1. Y16Hf15SiO56 (R-3m): r2SCAN magnetic moment 0.00 μB per atom
2. MnZn2 (I41/amd): r2SCAN magnetic moment 0.00 μB per atom
3. Cu5Au7 (P4/mmm): r2SCAN magnetic moment 0.00 μB per atom
4. LaCoNi4 (Cmmm): r2SCAN magnetic moment 0.53 μB per atom
5. B2 ScAg (Pm-3m): PBEsol magnetic moment 0.00 μB per atom
6. Na5V2N5 (C2/m): revTPSS magnetic moment 0.00 μB per atom
7. polar LiOsO3: r2SCAN magnetic moment 0.00 μB per atom
8. Th2Rh2Hg (P4/mbm): r2SCAN magnetic moment 0.00 μB per atom